DFT results

monoclinic Cu2VTeS3 [No. 8], +1.5% biaxial strain in the (001) plane by r²SCAN+D3(BJ) -> longest Te bond length in the first coordination shell 2.558 Å, strain perpendicular to the (001) plane -1.573 %
orthorhombic MnTe [No. 36], +0.8% uniaxial strain along [100] by DFT-PBEsol -> longest Te bond length in the first coordination shell 2.667 Å
monoclinic WSeTe [No. 12], -2% biaxial strain in the (100) plane by r²SCAN+D3(BJ) -> longest Te bond length in the first coordination shell 2.806 Å, strain perpendicular to the (100) plane 1.846 %
orthorhombic AgTlTe [No. 62] by DFT-HSE06 -> longest Te bond length in the first coordination shell 3.108 Å